Computed values

Compound  Space group  System  Functional  Remark  Surface energy per unit area [J/m²]
SrCaGe  Pnma  (001) surface  r2SCAN+rVV10  -  0.79
TiTaB3  Cmcm  (101) surface  PBEsol  -  3.61
MgPt2Zn  I4/mmm  (112) surface  r2SCAN  -  1.42
Zr6Ga2C  P2_1/c  (10-2) surface  r2SCAN  -  1.71
Fe3Pt  Pm-3n  (111) surface  r2SCAN+rVV10  -  2.66
PbMgAl2Mo3O11  P63mc  (0001) surface  r2SCAN  may be polar  1.11
Ti3SnC2 MAX phase  -  (20-21) surface  r2SCAN  -  1.94
K2Cu2TiS4  P4_2/mcm  (001) surface  r2SCAN  may be polar  0.95
B14As3P11  P3m1  (10-11) surface  r2SCAN+rVV10  may be polar  1.88
TaNb  P42/mmc  (111) surface  r2SCAN  -  2.55
K3SbO4  P2/c  (010) surface  r2SCAN+rVV10  -  0.47
CaMgCdTe3  Cc  (010) surface  r2SCAN+rVV10  -  0.39
MoSn15Ge16Si31Br  P1  (001) surface  r2SCAN  may be polar  0.87
Pt2Al  Pnma  (210) surface  r2SCAN  -  1.67
Cd2Sn7Te10  P-3m1  (0001) surface  r2SCAN  -  0.04
LaI2Cl  Cmcm  (041) surface  r2SCAN+rVV10  -  0.12
Ti3VCo2O  Fd-3m  (100) surface  PBEsol  -  2.78
SrMo4Re2Se8  P-1  (100) surface  r2SCAN  -  0.45
Sc2HfSiO4(AsO4)2  Imma  (011) surface  r2SCAN  -  0.90
Ca3Sc4O9  C2/m  (11-1) surface  PBEsol  -  1.35
cubic tetranickel nitride  -  (210) surface  r2SCAN  -  1.93
TiV2O7  C2/c  (110) surface  r2SCAN+U+rVV10  -  0.89
ditantalum pentoxide  Pnma  (100) surface  r2SCAN  -  0.75
Ca2SnON2  P-3m1  (01-12) surface  r2SCAN+rVV10  -  1.05